## a free-standing (011) film of 8 cation layers cut from polar orthorhombic (Pca21) ZrO2, polar axis c, bare
r²SCAN on r²SCAN+rVV10 geometries results
remark: not checked against measurements; includes the effect of the field from its faces' net charge; it may have no barrier to the lower form; only metastable
slab energy in excess of the bulk crystal divided by the total area of both surfaces: 1.690 J m-2
ΔE<sub>tot</sub> w.r.t. the bulk P21/c phase: 548.9 meV per cation

## substrate-free Hf<sub>0.5</sub>Zr<sub>0.5</sub>O<sub>2</sub> film with a thickness of 5 cation layers, cut parallel to the (111) plane of the polar Pca21 crystal, polarization parallel to c, Hf and Zr on alternate planes, 1 × (O²⁻ added at the polarization's positive face and O²⁻ taken off at its negative face) per 45 Å² cell
one-shot HSE06 on r²SCAN+rVV10 orbitals and geometries results
remark: not checked against measurements; includes the effect of the field from its faces' net charge
slab energy in excess of the bulk crystal divided by the total area of both surfaces: 1.358 J m-2
ΔE<sub>tot</sub> w.r.t. the bulk P21/c phase: 450.9 meV per cation
(E − E<sub>bare</sub>)/N for N charge pairs placed on the film's surfaces: 0.356 eV